Relaxed structures from a DFT study of the solute Zn on the (110) surface of Mo (Im-3m); unreconstructed, with the step along [1-11], on the vicinal (5 4 -1) surface with terraces 11.5 Å wide, one Zn per 8.1 Å of step

They can include metastable forms, forms that only their symmetry keeps from distorting, and reference structures, such as a clean host or a free molecule. Many lattices were held, and may come from another functional.

A slab (68 Mo and 1 Zn atoms), relaxed in PBEsol with the first 33 atoms held:
69
Lattice="8.1268 0 0 0 11.7039 0 0 0 24.6" pbc="T T F"
Mo 0.903 7.524 5.491
Mo 3.612 7.524 5.491
Mo 6.321 7.524 5.491
Mo 1.806 10.032 5.973
Mo 4.515 10.032 5.973
Mo 7.224 10.032 5.973
Mo 0 0.836 6.456
Mo 2.709 0.836 6.456
Mo 5.418 0.836 6.456
Mo 0.903 3.344 6.939
Mo 3.612 3.344 6.939
Mo 6.321 3.344 6.939
Mo 1.806 5.852 7.421
Mo 4.515 5.852 7.421
Mo 7.224 5.852 7.421
Mo 0 8.36 7.904
Mo 2.709 8.36 7.904
Mo 5.418 8.36 7.904
Mo 0.903 10.868 8.387
Mo 3.612 10.868 8.387
Mo 6.321 10.868 8.387
Mo 1.806 1.672 8.869
Mo 4.515 1.672 8.869
Mo 7.224 1.672 8.869
Mo 0 4.18 9.352
Mo 2.709 4.18 9.352
Mo 5.418 4.18 9.352
Mo 0.903 6.688 9.835
Mo 3.612 6.688 9.835
Mo 6.321 6.688 9.835
Mo 1.806 9.196 10.317
Mo 4.515 9.196 10.317
Mo 7.224 9.196 10.317
Mo 0.001 0.005 10.787
Mo 2.71 0.011 10.791
Mo 5.415 0.002 10.786
Mo 0.889 2.528 11.258
Mo 3.591 2.519 11.263
Mo 6.305 2.518 11.262
Mo 4.484 5.046 11.785
Mo 7.191 5.046 11.788
Mo 1.771 5.053 11.784
Mo 2.669 7.543 12.275
Mo 5.374 7.543 12.263
Mo 8.083 7.541 12.276
Mo 0.903 10.043 12.707
Mo 3.606 10.041 12.72
Mo 6.336 10.048 12.753
Mo 1.784 0.825 13.223
Mo 4.512 0.835 13.198
Mo 7.216 0.845 13.185
Mo 5.392 3.347 13.685
Mo 2.683 3.362 13.683
Mo 8.105 3.362 13.683
Mo 0.901 5.882 14.22
Mo 3.6 5.893 14.22
Mo 6.324 5.868 14.215
Mo 7.207 8.329 14.551
Mo 1.801 8.425 14.57
Mo 4.524 8.389 14.568
Mo 5.352 10.852 15.047
Mo 2.766 10.942 15.058
Zn 8.12 10.855 15.245
Mo 6.362 1.616 15.484
Mo 0.972 1.717 15.507
Mo 3.637 1.663 15.515
Mo 1.786 4.12 15.932
Mo 4.519 4.08 15.897
Mo 7.242 4.09 15.911

A slab (68 Mo and 1 Zn atoms), relaxed in PBEsol with the first 33 atoms held:
69
Lattice="8.1268 0 0 0 11.7039 0 0 0 24.6" pbc="T T F"
Mo 0.903 7.524 5.491
Mo 3.612 7.524 5.491
Mo 6.321 7.524 5.491
Mo 1.806 10.032 5.973
Mo 4.515 10.032 5.973
Mo 7.224 10.032 5.973
Mo 0 0.836 6.456
Mo 2.709 0.836 6.456
Mo 5.418 0.836 6.456
Mo 0.903 3.344 6.939
Mo 3.612 3.344 6.939
Mo 6.321 3.344 6.939
Mo 1.806 5.852 7.421
Mo 4.515 5.852 7.421
Mo 7.224 5.852 7.421
Mo 0 8.36 7.904
Mo 2.709 8.36 7.904
Mo 5.418 8.36 7.904
Mo 0.903 10.868 8.387
Mo 3.612 10.868 8.387
Mo 6.321 10.868 8.387
Mo 1.806 1.672 8.869
Mo 4.515 1.672 8.869
Mo 7.224 1.672 8.869
Mo 0 4.18 9.352
Mo 2.709 4.18 9.352
Mo 5.418 4.18 9.352
Mo 0.903 6.688 9.835
Mo 3.612 6.688 9.835
Mo 6.321 6.688 9.835
Mo 1.806 9.196 10.317
Mo 4.515 9.196 10.317
Mo 7.224 9.196 10.317
Mo 0 0.004 10.8
Mo 2.711 0.003 10.791
Mo 5.422 0.004 10.794
Mo 0.887 2.524 11.256
Mo 3.597 2.519 11.26
Mo 6.302 2.526 11.26
Mo 1.768 5.044 11.763
Mo 4.469 5.042 11.775
Mo 7.198 5.052 11.788
Mo 2.658 7.523 12.289
Mo 5.376 7.534 12.269
Mo 8.087 7.541 12.261
Mo 0.903 10.042 12.736
Mo 3.607 10.037 12.724
Mo 6.319 10.019 12.73
Mo 1.811 0.84 13.215
Mo 4.519 0.83 13.205
Mo 7.231 0.851 13.214
Mo 2.669 3.369 13.672
Mo 5.386 3.358 13.677
Mo 8.099 3.383 13.684
Mo 3.597 5.874 14.221
Mo 6.239 5.88 14.181
Zn 0.821 5.973 14.356
Mo 4.533 8.386 14.586
Mo 7.239 8.367 14.573
Mo 1.874 8.463 14.584
Mo 5.408 10.885 15.039
Mo 8.108 10.905 15.043
Mo 2.692 10.883 15.072
Mo 0.977 1.681 15.544
Mo 3.645 1.656 15.516
Mo 6.375 1.703 15.504
Mo 1.863 4.021 15.921
Mo 4.507 4.066 15.92
Mo 7.221 4.142 15.875

A slab (68 Mo and 1 Zn atoms), relaxed in PBEsol with the first 33 atoms held:
69
Lattice="8.1268 0 0 0 11.7039 0 0 0 24.6" pbc="T T F"
Mo 0.903 7.524 5.491
Mo 3.612 7.524 5.491
Mo 6.321 7.524 5.491
Mo 1.806 10.032 5.973
Mo 4.515 10.032 5.973
Mo 7.224 10.032 5.973
Mo 0 0.836 6.456
Mo 2.709 0.836 6.456
Mo 5.418 0.836 6.456
Mo 0.903 3.344 6.939
Mo 3.612 3.344 6.939
Mo 6.321 3.344 6.939
Mo 1.806 5.852 7.421
Mo 4.515 5.852 7.421
Mo 7.224 5.852 7.421
Mo 0 8.36 7.904
Mo 2.709 8.36 7.904
Mo 5.418 8.36 7.904
Mo 0.903 10.868 8.387
Mo 3.612 10.868 8.387
Mo 6.321 10.868 8.387
Mo 1.806 1.672 8.869
Mo 4.515 1.672 8.869
Mo 7.224 1.672 8.869
Mo 0 4.18 9.352
Mo 2.709 4.18 9.352
Mo 5.418 4.18 9.352
Mo 0.903 6.688 9.835
Mo 3.612 6.688 9.835
Mo 6.321 6.688 9.835
Mo 1.806 9.196 10.317
Mo 4.515 9.196 10.317
Mo 7.224 9.196 10.317
Mo 2.704 0.007 10.798
Mo 5.41 0.013 10.796
Mo 8.124 0.002 10.792
Mo 0.88 2.521 11.262
Mo 3.583 2.53 11.274
Mo 6.303 2.53 11.27
Mo 1.767 5.049 11.787
Mo 7.189 5.047 11.781
Mo 4.482 5.057 11.777
Mo 2.676 7.543 12.271
Mo 5.376 7.538 12.275
Mo 8.095 7.545 12.268
Mo 0.892 10.036 12.73
Mo 3.601 10.04 12.731
Mo 6.313 10.034 12.737
Mo 1.793 0.837 13.217
Mo 4.51 0.832 13.208
Mo 7.215 0.836 13.209
Mo 2.705 3.335 13.643
Mo 5.395 3.359 13.682
Mo 8.125 3.366 13.712
Mo 3.594 5.83 14.222
Mo 0.877 5.898 14.188
Mo 6.32 5.887 14.208
Mo 1.816 8.377 14.573
Mo 4.533 8.378 14.569
Mo 7.232 8.378 14.586
Mo 2.705 10.887 15.034
Mo -0.001 10.891 15.058
Mo 5.411 10.9 15.055
Mo 0.87 1.621 15.508
Mo 3.605 1.726 15.497
Mo 6.333 1.669 15.502
Mo 4.595 4.126 15.904
Mo 7.183 4.091 15.898
Zn 1.83 4.129 16.028

A slab (69 Mo and 1 Zn atoms), relaxed in PBEsol with the first 33 atoms held:
70
Lattice="8.1268 0 0 0 11.7039 0 0 0 24.6" pbc="T T F"
Mo 0.903 7.524 5.491
Mo 3.612 7.524 5.491
Mo 6.321 7.524 5.491
Mo 1.806 10.032 5.973
Mo 4.515 10.032 5.973
Mo 7.224 10.032 5.973
Mo 0 0.836 6.456
Mo 2.709 0.836 6.456
Mo 5.418 0.836 6.456
Mo 0.903 3.344 6.939
Mo 3.612 3.344 6.939
Mo 6.321 3.344 6.939
Mo 1.806 5.852 7.421
Mo 4.515 5.852 7.421
Mo 7.224 5.852 7.421
Mo 0 8.36 7.904
Mo 2.709 8.36 7.904
Mo 5.418 8.36 7.904
Mo 0.903 10.868 8.387
Mo 3.612 10.868 8.387
Mo 6.321 10.868 8.387
Mo 1.806 1.672 8.869
Mo 4.515 1.672 8.869
Mo 7.224 1.672 8.869
Mo 0 4.18 9.352
Mo 2.709 4.18 9.352
Mo 5.418 4.18 9.352
Mo 0.903 6.688 9.835
Mo 3.612 6.688 9.835
Mo 6.321 6.688 9.835
Mo 1.806 9.196 10.317
Mo 4.515 9.196 10.317
Mo 7.224 9.196 10.317
Mo 2.707 0.005 10.798
Mo 5.412 0.005 10.799
Mo 8.121 0.004 10.799
Mo 0.882 2.527 11.266
Mo 3.588 2.527 11.266
Mo 6.297 2.529 11.269
Mo 1.763 5.045 11.782
Mo 4.487 5.043 11.779
Mo 7.197 5.053 11.798
Mo 2.671 7.55 12.269
Mo 5.389 7.554 12.262
Mo 8.094 7.554 12.276
Mo 0.884 10.049 12.727
Mo 3.598 10.038 12.741
Mo 6.301 10.03 12.743
Mo 1.802 0.836 13.216
Mo 4.509 0.841 13.217
Mo 7.217 0.835 13.216
Mo 5.399 3.347 13.689
Mo 2.673 3.355 13.699
Mo 8.092 3.352 13.697
Mo 3.65 5.856 14.146
Mo 6.342 5.882 14.215
Mo 0.904 5.887 14.26
Mo 1.814 8.402 14.606
Mo 4.513 8.359 14.62
Mo 7.228 8.373 14.588
Mo 2.71 10.888 15.066
Mo 5.403 10.893 15.053
Mo 8.119 10.897 15.054
Mo 0.909 1.652 15.517
Mo 3.627 1.69 15.521
Mo 6.324 1.691 15.521
Mo 1.794 4.104 15.948
Mo 7.213 4.114 15.929
Mo 4.491 4.179 15.933
Zn 2.725 6.617 16.415

A slab (69 Mo and 1 Zn atoms), relaxed in PBEsol with the first 33 atoms held:
70
Lattice="8.1268 0 0 0 11.7039 0 0 0 24.6" pbc="T T F"
Mo 0.903 7.524 5.491
Mo 3.612 7.524 5.491
Mo 6.321 7.524 5.491
Mo 1.806 10.032 5.973
Mo 4.515 10.032 5.973
Mo 7.224 10.032 5.973
Mo 0 0.836 6.456
Mo 2.709 0.836 6.456
Mo 5.418 0.836 6.456
Mo 0.903 3.344 6.939
Mo 3.612 3.344 6.939
Mo 6.321 3.344 6.939
Mo 1.806 5.852 7.421
Mo 4.515 5.852 7.421
Mo 7.224 5.852 7.421
Mo 0 8.36 7.904
Mo 2.709 8.36 7.904
Mo 5.418 8.36 7.904
Mo 0.903 10.868 8.387
Mo 3.612 10.868 8.387
Mo 6.321 10.868 8.387
Mo 1.806 1.672 8.869
Mo 4.515 1.672 8.869
Mo 7.224 1.672 8.869
Mo 0 4.18 9.352
Mo 2.709 4.18 9.352
Mo 5.418 4.18 9.352
Mo 0.903 6.688 9.835
Mo 3.612 6.688 9.835
Mo 6.321 6.688 9.835
Mo 1.806 9.196 10.317
Mo 4.515 9.196 10.317
Mo 7.224 9.196 10.317
Mo 0 0.005 10.797
Mo 2.708 0.005 10.797
Mo 5.416 0.005 10.794
Mo 0.881 2.526 11.264
Mo 3.589 2.529 11.259
Mo 6.297 2.528 11.26
Mo 1.766 5.051 11.789
Mo 4.478 5.053 11.791
Mo 7.186 5.052 11.787
Mo 2.682 7.542 12.262
Mo 8.087 7.544 12.267
Mo 5.393 7.552 12.278
Mo 0.894 10.038 12.732
Mo 3.611 10.042 12.729
Mo 6.303 10.038 12.725
Mo 4.501 0.834 13.213
Mo 7.21 0.847 13.202
Mo 1.806 0.855 13.211
Mo 2.674 3.361 13.689
Mo 5.38 3.356 13.69
Mo 8.09 3.36 13.693
Mo 0.9 5.874 14.217
Mo 3.614 5.883 14.215
Mo 6.324 5.882 14.228
Mo 1.833 8.361 14.558
Mo 4.541 8.39 14.586
Mo 7.247 8.382 14.617
Mo 8.076 10.915 15.046
Mo 2.711 10.909 15.101
Mo 5.394 10.891 15.077
Mo 0.94 1.679 15.523
Mo 3.635 1.676 15.529
Mo 6.334 1.671 15.505
Mo 1.803 4.108 15.917
Mo 4.521 4.113 15.916
Mo 7.21 4.106 15.923
Zn 1.075 9.402 16.821
